Computed values

orthorhombic PdS2O5 (Cmcm) by r2SCAN+rVV10 -> elastic modulus c11 43.4 GPa, elastic modulus c12 8.0 GPa, elastic modulus c13 6.0 GPa, elastic modulus c22 26.6 GPa, elastic modulus c23 24.8 GPa, elastic modulus c33 31.0 GPa
tetragonal Ti2FeIr2AuAl2 (P-4m2) by DFT (r2SCAN) -> Al-site Vzz -0.49 ×10²¹ V/m², asymmetry parameter η of the Al EFG tensor 0.11, magnitude of e²qQ/h at the Al site 1.75 MHz, highest ν_NQR(Al) 0.523 MHz
monoclinic Gd4BC2Br3 (P2_1/m) by DFT (r2SCAN) -> Gd 5d PDOS per atom integrated over occupied states 1.9, occupied Gd 5d band centre relative to EF -3.30 eV, Gd 4f PDOS per atom integrated over occupied states 7.1, occupied Gd 4f band centre relative to EF -5.20 eV, B 2p PDOS per atom integrated over occupied states 2.3, C 2p PDOS per atom integrated over occupied states 3.3
Na3AlCr2Se6 (C2/m) by DFT (r2SCAN) -> magnitude of e²qQ/h at the Cr site 2.17 MHz, highest ν_NQR(Cr) 1.08 MHz
monoclinic Na3PuI6 (C2) by r2SCAN+U -> average volume of sodium atoms by Bader partitioning 10.4 Å^3, average volume of plutonium atoms by Bader partitioning 22.9 Å^3, average volume of iodine atoms by Bader partitioning 56.4 Å^3
rhombohedral SrPd4Ga2Al (R-3m) by DFT (r2SCAN) -> Sr-site Vzz -4.34 ×10²¹ V/m², asymmetry parameter η of the Sr EFG tensor 0.00, magnitude of e²qQ/h at the Sr site 32.0 MHz, highest ν_NQR(Sr) 5.34 MHz, Ga-site Vzz 6.03 ×10²¹ V/m², asymmetry parameter η of the Ga EFG tensor 0.00
tetragonal Sr2CaPd3Sb4 (P-4m2) by r2SCAN+rVV10 -> shear modulus μ 17.6 GPa, Young modulus 48.7 GPa, Poisson's ratio σ 0.38, mass per unit volume 6.72 g/cm^3, hydrostatic bulk modulus 69.7 GPa, universal anisotropy index A^U 0.33
tetragonal LaAu2Ge2 (P4/nmm) by DFT (r2SCAN) -> average volume of lanthanum atoms by Bader partitioning 22.5 Å^3, average volume of gold atoms by Bader partitioning 23.6 Å^3, average volume of germanium atoms by Bader partitioning 17.8 Å^3
tetragonal HfMoCu (P4/nmm) by DFT (r2SCAN) -> elastic modulus c11 295 GPa, elastic modulus c12 119 GPa, elastic modulus c13 117 GPa, elastic modulus c33 286 GPa, elastic modulus c44 75.3 GPa, elastic modulus c66 83.9 GPa
monoclinic Cs2NdTmSe4 (P2/m) by r2SCAN+rVV10 (remark: 4f levels left out) -> ΔE_hull 10 meV per atom, mass per unit volume 5.70 g/cm^3
tetragonal Bi2MoO6 (I-42m) by DFT (r2SCAN) -> Bi 6s PDOS per atom integrated over occupied states 1.8, band center ε_6s − E_VBM of occupied Bi states -7.96 eV, Bi 6p PDOS per atom integrated over occupied states 1.2, band center ε_6p − E_VBM of occupied Bi states -3.67 eV, Mo 4d PDOS per atom integrated over occupied states 3.4, band center ε_4d − E_VBM of occupied Mo states -4.07 eV
Mn2GaC (R-3m) by DFT (r2SCAN) -> interband ε2 at 3 eV 17, interband ε2 at 5 eV 14
CaCr(CO3)2 (P-1) by r2SCAN+U -> compression modulus 84 GPa
Na2Cr2TiTe6 (C2/m) by r2SCAN+rVV10 -> magnetic moment per atom 0.55 Bohr magnetons per atom
rhombohedral Ba2Mg3Ag (R-3m) by DFT (r2SCAN) -> L* (CIELAB colour) 87, CIELAB a* (+ red, − green) -2, CIELAB b* 12, CIELAB chroma C* 12
hexagonal Am3Bi (P6_3/mmc) by r2SCAN+rVV10 -> Fermi-level DOS projected onto Am 6d orbitals (per eV per Am atom) 0.69, Fermi-level DOS projected onto Am 5f orbitals (per eV per Am atom) 0.37, Fermi-level DOS projected onto Bi 6s orbitals (per eV per Bi atom) 0.049, Fermi-level DOS projected onto Bi 6p orbitals (per eV per Bi atom) 0.15
monoclinic YScZr2As4 (P2/m) by DFT (r2SCAN) -> L* (CIELAB colour) 67, CIELAB a* (+ red, − green) -3, CIELAB b* -2, CIELAB chroma C* 4
tetragonal SrPd2SnAs (P4/nmm) by DFT (r2SCAN) -> L* (CIELAB colour) 79, CIELAB a* (+ red, − green) 1, CIELAB b* 18, CIELAB chroma C* 18
monoclinic C4H4CoN2O10V4 (P2_1/m) by r2SCAN+rVV10 -> C–H nearest-neighbor distance 1.08 angstrom, C–N nearest-neighbor distance 1.33 angstrom, V–O nearest-neighbor distance 1.63 angstrom, Co–O nearest-neighbor distance 2.01 angstrom
rhombohedral TlSrTeBr (R3m) by r2SCAN + spin-orbit coupling -> valence-band spin splitting 65 meV, coefficient α of the SOC-induced valence-band spin splitting 0.66 eV Å, spin-splitting energy ΔE (CB) 0.00 meV, conduction band spin splitting parameter αc 0.17 eV Å
monoclinic Na3ScCr2O6 (C2/m) by r2SCAN+U -> spacing between the uppermost valence band and the next one of like spin 0.02 eV
monoclinic Ag2ZnZr2F14 (C2/m) by GW (G0W0@r2SCAN) -> calculated minimum direct band gap 2.96 eV, quasi-particle pole strength at the valence band top 0.69, CBM quasiparticle weight Z 0.66
MgNi2Sn (P63/mmc) by DFT (r2SCAN) -> magnitude of e²qQ/h at the Ni site 11.4 MHz, highest ν_NQR(Ni) 5.68 MHz, Sn-site Vzz 23.9 ×10²¹ V/m², asymmetry parameter η of the Sn EFG tensor 0.00
orthorhombic LiHo4Ge4 (Pnma) by DFT (r2SCAN) -> Ho 5d PDOS per atom integrated over occupied states 2.1, occupied Ho 5d band centre relative to EF -2.46 eV, Ge 4s PDOS per atom integrated over occupied states 1.3, occupied Ge 4s band centre relative to EF -8.63 eV, Ge 4p PDOS per atom integrated over occupied states 3.1, occupied Ge 4p band centre relative to EF -2.46 eV